LDA on r²SCAN+rVV10 geometries gives a free-standing (001) slab of tetragonal (P42/nmc) ZrO2 with 8 cation layers (indexed on a 3.6 × 3.6 × 5.2 Å cell, with 2 H2O taken up on each face per 26 Å² cell) (remark: the same calculation in r2SCAN+rVV10 missed its lab check; it may have no barrier to the lower form; only metastable) a surface energy per unit area (mean of both faces, relative to the crystal and free H2O at 0 K) of -0.27 J/m^2 and an E_ads per H2O on the clean slab (negative if exothermic) of -1.562 eV.
RPBE//r²SCAN+rVV10 predicts that the etch step (*O)2SiF2 + CF2(g) → (*O)SiF2-CF2-*O (CF2 inserting into the Si-O back bond) on hydroxylated α-quartz SiO2(0001) (9.7 geminal silanols/nm²) (1.44 nm² cell) (remark: r2SCAN+rVV10 missed its lab check on barriers; a higher saddle may lie on the way) has an activation energy from the adsorbed state of 1.64 eV, an E(TS) − E(separated reactants) of 1.53 eV and a reverse barrier of 1.01 eV.
r²SCAN gives the Cu-S pair (Cu on Al's site and S off-centre on a vacant Al site) in Al in Fm-3m (108-site supercell, 2.34 Å apart, on lattice sites 2.82 Å apart, sharing no host neighbours, S beside 4 Al) a closest S-Al contact of 2.52 Å and a distance of the sulfur atom from its nominal lattice position of 0.87 Å.
r²SCAN gives the Σ19 (331)[1-10] symmetric tilt grain boundary in diamond-cubic C (remark: not checked against measurements) a W_sep (to plain, relaxed crystal faces) of 7.91 J/m^2 and an energy per unit area to cleave the defect-free crystal along the boundary planes of 9.74 J/m^2.
DLPNO-CCSD(T)/CBS//B3LYP-D4 plus ωB97M-V/SMD solvation with no outer waters and a literature proton hydration energy gives the acid dissociation [WO2(C2O4)(OH)(H2O)]⁻ ⇌ [WO2(C2O4)(OH)2]²⁻ + H⁺ in aqueous solution (ligand, in any protonation state: oxalate) (remark: the same calculation in ωB97M-V/SMD missed its lab check; the method's mean absolute error on like measurements is 4.4 log units) a −log₁₀ K_a (T = 25 °C) of 6.3.
HSE06 ΔSCF on r²SCAN geometries gives an In atom (neighbours O at 2.09, 2.10 and 2.17 Å; H at 1.75 Å; nearest metal In at 3.42 Å; 1.75 Å from the defect) at interstitial H (charge -1; as H on metal; nearest metals In at 1.7 Å, In at 3.1 Å, In at 3.2 Å, Ga at 3.4 Å and Ga at 3.5 Å) in amorphous In-Ga-Zn-O (In:Ga:Zn = 2:2:1) (remark: not checked against measurements; a learned potential made the glass; usually not the lowest form at this charge; includes a lasting rearrangement of the glass; without the cell's charged background, about 0.2 eV higher per unit of positive charge) an In 3d core-level shift (CLS) from the mean In binding energy in the pristine film of -0.06 eV.
transition-state theory on HSE06-D3(BJ)//r²SCAN+rVV10 predicts that the reaction OH* + BuCCH → C6H9* + H2O (BuCCH = 1-hexyne) on a-HfO2 (6.7 OH/nm²) (1.19 nm² cell, gas at 10 Pa) (remark: r2SCAN+rVV10 missed its lab check on sticking probabilities; one patch of a glass that a learned potential made) has a common logarithm of the net per-site reaction rate in s⁻¹ at 150 °C, competition from other reactions ignored of -1.8, a common logarithm of the net per-site reaction rate in s⁻¹ at 250 °C, competition from other reactions ignored of -0.8, a common logarithm of the net per-site reaction rate in s⁻¹ at 350 °C, competition from other reactions ignored of -0.4 and a common logarithm of the net per-site reaction rate in s⁻¹ at 450 °C, competition from other reactions ignored of -0.3.
PBE0-D3(BJ)//ωB97X-D3(BJ) predicts that the gas-phase dissociative electron attachment e⁻ + NbCl4(NHMe) → NbCl4 + NHMe⁻ (remark: not checked against measurements) has a 0 K thermochemical threshold energy of 2.26 eV.
HSE06 on r²SCAN geometries predicts that bulk SiGe (F-43m) in which 3.7% of the silicon sites are occupied by bismuth (impurity density 8.7×10²⁰ cm⁻³) (ordered alloy, periodic array of neutral dopants, at the undoped r2SCAN lattice, no spin-orbit coupling) (remark: this method missed its lab check) has an optical effective mass of the undoped host in the rigid-band approximation at the same electron concentration of 0.368 m_e and an unscreened plasma frequency ħω_p (rigid-band model of the undoped host, same electron density) of 1.80 eV.
rev-vdW-DF2 gives NH3* on Cl-precovered Mo(110), 5.3 Cl nm⁻² (1.12 nm² cell) (remark: this method missed its lab check on clean surfaces) an adsorption energy E_ads (negative = bound) of -0.93 eV and an adsorption energy difference from the bare surface (positive if weaker) of 0.19 eV.
LAK on r²SCAN geometries predicts that an O atom (neighbours Zn at 1.92 Å (which has 4 O), Zn at 2.08 Å (4 O), In at 2.14 Å (5 O), In at 2.15 Å (5 O); 3.33 Å from the defect) at an O vacancy (charge +2; the missing O was bonded to 3 In and 1 Zn; nearest metals Zn at 2.1 Å, In at 2.2 Å, In at 2.8 Å, In at 2.9 Å and Ga at 3.1 Å) in amorphous In-Ga-Zn oxide (In:Ga:Zn = 2:1:1) (remark: such values missed their lab check; a learned potential made the glass; includes a lasting rearrangement of the glass) has a NQCC C_Q for ¹⁷O of 2.17 MHz and a η_Q of 0.61.
r²SCAN-D4//ωB97X-D3(BJ) predicts that the gas-phase dissociation SiMe3(CF3) → SiMe2(CF3) + CH3 (remark: not checked against measurements) has a bond strength (BDE, 0 K) of 3.69 eV.
r²SCAN + T-matrix and Boltzmann transport gives a Zn substitutional on Al in wurtzite aluminium nitride in P63mc, No. 186 (charge -1, no free-carrier scattering, 1e20 defects/cm³, averaged over directions) (remark: this method missed its lab check on dopants that give free carriers) a lattice thermal conductivity at 300 K with defect scattering from the mass difference only of 203 W/m·K.
r²SCAN predicts that an O atom (bonded to 2 In and 2 Zn; 2.82 Å from the defect) at an O vacancy holding one H (charge +1; as H on metal; the missing O was bonded to 2 In and 1 Zn; nearest metals Zn at 1.8 Å, In at 2.0 Å, In at 2.3 Å, In at 3.3 Å and Zn at 3.5 Å) in amorphous In-Ga-Zn oxide (In:Ga:Zn = 2:1:3) (remark: not checked against measurements; a learned potential made the glass; without the cell's charged background, about 0.2 eV higher per unit of positive charge; with the core hole its sign may differ) has an initial-state O 1s core-level binding energy shift relative to the O average in the defect-free film of 0.06 eV and an O 1s binding energy shift without final-state effects, relative to the same atom in the absence of the defect of 0.21 eV.
GGA-PBEsol gives polar Pca2₁ Hf0.5Zr0.5O2 containing Be on 3.12% of cation sites together with compensating O-site vacancies on 1.56% of O sites ((001) film at 0% biaxial strain, one quasi-random Zr16Hf15BeO63 cell) (remark: not checked against measurements) an average low-frequency dielectric constant at constant strain of 23.9, a κ along the surface normal of the film (static, fixed strain) of 25.0, a direction-averaged optical permittivity of 5.23, a κ along the long axis a (static, fixed strain) of 20.6, a b-axis static k value at fixed strain of 26.0 and a static relative permittivity ε_r along the polar c-axis at constant strain of 25.0.
PBEsol ΔSCF on r²SCAN+rVV10 geometries predicts that a surface Zn atom (bonded to 3 O, and to N of the adsorbate; 1.5 Å below the adsorbate-free surface's top heavy atom) beside intact adsorbed trisilylamine on pristine am-InGaZnO4 surface (coverage 0.86 per nm²) (remark: its lab check passed, but had no case like this; one small patch, and a learned potential made the glass; its calibration, in a metal, may not carry over; at best metastable, as a reacted form is lower) has a Zn 2p3/2 BE (vs. E_vac of the adsorbate-free surface, one-point calibration to experiment) of 1027.28 eV.
PBEsol (partly with r²SCAN force constants) + T-matrix and Boltzmann transport predicts that a Hf substitutional on In in cubic diindium trioxide (C2-symmetric In site, charge +1, no free-carrier scattering, 1e20 defects/cm³) (remark: the same calculation in r2SCAN missed its lab check on dopants that give free carriers) has a lattice thermal conductivity at 300 K with defect scattering from the mass difference only of 12.2 W/m·K.
r²SCAN gives a Zn atom (bonded to 4 O; 3.74 Å from the defect) at an O vacancy holding one H (charge -1; as H on metal; the missing O was bonded to 3 In and 1 Ga; nearest metals Ga at 1.7 Å, In at 2.4 Å, In at 2.6 Å, In at 2.9 Å and In at 3.4 Å) in amorphous In-Ga-Zn-O (In:Ga:Zn = 3:1:1) (remark: not checked against measurements; a learned potential made the glass; it may ionize in a larger cell; metals trap two of the electrons, and in HSE06 such forms are almost never as stable as charge +1; includes a lasting rearrangement of the glass; without the cell's charged background, about 0.2 eV higher per unit of positive charge; with the core hole its sign may differ) an initial-state Zn 1s core-level binding energy shift relative to the Zn average in the defect-free film of -0.20 eV and a Zn 1s binding energy shift without final-state effects, relative to the same atom in the absence of the defect of -0.08 eV.
PBE0-D3(BJ) on r²SCAN+rVV10 geometries gives the reaction Hf-O + H2O → Hf-OH + H-O of one molecule with one Hf-O bond in amorphous Hf2Si2O5N2 (at one 2.11 Å bond picked as typical, with the attacked Hf bonded to 4 O and 2 N, and the leaving O to 1 Si and 2 Hf at angles of 97° and 100° to the bond) (remark: a learned potential made the glass; the attacked bond doesn't fully break; a higher saddle may lie on the way) a computed HOMO–LUMO gap of the transition-state cell at Γ of 5.15 eV.
transition-state theory on ωB97M-V//r²SCAN+rVV10 predicts that the reaction SiH4(g) + Cl* → H* + SiH3Cl(g) (exchange with a surface group; the two bonds swap partners) at a surface Si atom on Cl-covered Si(001)-2×1, with one Ge atom just under the site (2.36 nm² cell) (remark: not checked against measurements) has a log10(rate/s⁻¹) per free site from the gas at 1 Torr, 400 °C of -9.0, a log10(rate/s⁻¹) per free site from the gas at 1 Torr, 600 °C of -6.2, a log10(rate/s⁻¹) per free site from the gas at 1 Torr, 800 °C of -4.4 and a log10(rate/s⁻¹) per free site from the gas at 1 Torr, 1000 °C of -3.1.
detailed balance with unit sticking on optB88-vdW//rev-vdW-DF2 gives adsorbed MoOBr3 on silicon-terminated MoSi2(10-11) (hexagonal polymorph) (remark: the same calculation in rev-vdW-DF2 missed its lab check on binding energies; the surface itself rearranges; some starts fell apart, so it may be short-lived) a log10(k_d/s⁻¹) for desorption at 200 °C of -16.1, a log10(k_d/s⁻¹) for desorption at 300 °C of -10.0 and a log10(k_d/s⁻¹) for desorption at 400 °C of -5.7.
rev-vdW-DF2 on r²SCAN+rVV10 geometries gives the reaction Si-C + HCl → Si-Cl + H-C of one molecule with one Si-C bond in CH2-bridged OSG (SiCOH) with CH2 at 25% of the bridging sites (modeled as Si32C16O48H32) (lowest found in a search over such bonds) (remark: the same calculation in r2SCAN+rVV10 missed its lab check on reaction energies; the glass is a bond-switching model) an E(product) − E(empty glass) − E(free molecule) of -1.01 eV.
RPBE//r²SCAN+rVV10 gives the reaction F* + H* → HF(g) (recombinative desorption) at two neighbouring atoms of a step's edge (C-F and C-H) on stepped (0001) surface of 4H-SiC (bilayer step height), all other surface sites capped by H (2.62 nm² cell) (remark: r2SCAN+rVV10 missed its lab check on barriers; a higher saddle may lie on the way; a spin crossing wasn't calculated; other bonds change too; the surface rearranged as it relaxed) an activation energy E_a of 2.93 eV.
optB88-vdW//r²SCAN+rVV10 predicts that the reaction triazole → C2H3N3* (with its ring open; triazole = 1,2,4-triazole) on bare TiN(100) (1.16 nm² cell) (remark: r2SCAN+rVV10 missed its lab check on barriers) has an activation barrier from the adsorbed state of 1.14 eV and an apparent barrier (transition state vs. separated reactants) of 0.04 eV.